Computed values

Crystal, Space group, Case, lab value, Method, Remark, Result
4H-carborundum, -, "Pt_i, 4H polytype, neutral, 1e20 defects/cm³, averaged over directions", -, PBEsol (partly with r2SCAN force constants) + T-matrix and Boltzmann transport, "the same calculation in r2SCAN missed its lab check; from a small supercell, whose images affect the defect strongly", κ_lat at 300 K with defect-induced IFC changes alone (defect mass set to zero) 150 W/(m·K)
diamond-cubic germanium, -, "P_i, charge -1, no free-carrier scattering", -, HSE06 (partly with r2SCAN force constants) + T-matrix and Boltzmann transport, "the same calculation in r2SCAN missed its lab check on dopants that give free carriers; rough, as its electronic state depends on the k-points; rough, as an atom is too loosely held to be harmonic", κL at 300 K with 1 × 10¹⁷ defects/cm³ 66.4 W/(m·K); κL at 300 K with 1 × 10¹⁸ defects/cm³ 65.4 W/(m·K); κL at 300 K with 1 × 10¹⁹ defects/cm³ 58.7 W/(m·K); phonon thermal conductivity at 300 K and a defect density of 1 × 10²⁰ cm⁻³ 38.8 W/(m·K); κ_lat(300 K) at a defect concentration of 1×10²¹ cm⁻³ 16.6 W/(m·K)
zinc blende Ge0.5Si0.5, -, "Cr_i, ordered model, charge +1, 5 unpaired electrons, no free-carrier scattering, 1e20 defects/cm³", -, HSE06 (partly with r2SCAN force constants) + T-matrix and Boltzmann transport, "the same calculation in r2SCAN missed its lab check on dopants that give free carriers; leaves out scattering by the defect's spin or reorientation; the real, disordered material conducts heat much less well", κ_lat at 300 K with defect-induced IFC changes alone (defect mass set to zero) 103 W/(m·K)
monoclinic zirconium(IV) oxide, "P2_1/c, No. 14", axes a < b < c, "thermal conductivity = 7.1 W/(m K) (monoclinic, ceramic, 298 K)", HSE06 (partly with r2SCAN force constants) + Boltzmann transport (3- and 4-phonon and isotope scattering), not checked against measurements; the host's anharmonic force constants fit less well than usual, κL along b at 300 K 11.7 W/(m·K)
IGZO, "R3m, No. 160", "Fe_Ga, ordered model, charge +1, 4 unpaired electrons, no free-carrier scattering, 1e20 defects/cm³", -, r2SCAN + T-matrix and Boltzmann transport, "this method missed its lab check on dopants that give free carriers; the defect's scattering is probably a little low; leaves out scattering by the defect's spin or reorientation; the change in the bonds probably reaches beyond the atoms calculated; the real, disordered material conducts heat much less well", c-axis lattice thermal conductivity κL at 300 K 16.9 W/(m·K)
α-gallium sesquioxide, -, "S_O, neutral, averaged over directions", -, r2SCAN + T-matrix and Boltzmann transport, this method missed its lab check, κL at 300 K with 1 × 10¹⁷ defects/cm³ 16.3 W/(m·K); κL at 300 K with 1 × 10¹⁸ defects/cm³ 16.3 W/(m·K); κL at 300 K with 1 × 10¹⁹ defects/cm³ 16.1 W/(m·K); phonon thermal conductivity at 300 K and a defect density of 1 × 10²⁰ cm⁻³ 14.6 W/(m·K); κ_lat(300 K) at a defect concentration of 1×10²¹ cm⁻³ 9.58 W/(m·K)
c-diindium trioxide, -, "P_i, charge +5, no free-carrier scattering, 1e20 defects/cm³", -, HSE06 (partly with r2SCAN force constants) + T-matrix and Boltzmann transport, "the same calculation in r2SCAN missed its lab check on dopants that give free carriers; the defect's scattering is probably a little low; rough, as an atom is too loosely held to be harmonic", κ_lat at 300 K with defect-induced IFC changes alone (defect mass set to zero) 5.34 W/(m·K)
wurtzite zinc monoxide, "P6_3mc, No. 186", "Fe_i, charge +2, 4 unpaired electrons, no free-carrier scattering, 1e20 defects/cm³, averaged over directions", -, PBEsol (partly with r2SCAN force constants) + T-matrix and Boltzmann transport, the same calculation in r2SCAN missed its lab check on dopants that give free carriers; the defect's scattering is probably a little low; leaves out scattering by the defect's spin or reorientation; sensitive to a small gap between the defect's levels, κph at 300 K for a 20 nm phonon-boundary scattering length 7.69 W/(m·K); κph at 300 K for a 100 nm phonon-boundary scattering length 12.8 W/(m·K); κph at 300 K for a 1000 nm phonon-boundary scattering length 19.3 W/(m·K)